Simulation summary

LiBeB5As (space group P21/c)
functional: r2SCAN+rVV10
compression modulus: 143 GPa

TaNi6Be (space group Fm-3m)
functional: r2SCAN
compression modulus: 222 GPa

Ge9Se2 (space group P-3m1, No. 164)
functional: r2SCAN+rVV10
compression modulus: 67 GPa

TiBe4PbO7 (space group F-43m, No. 216)
functional: r2SCAN
compression modulus: 209 GPa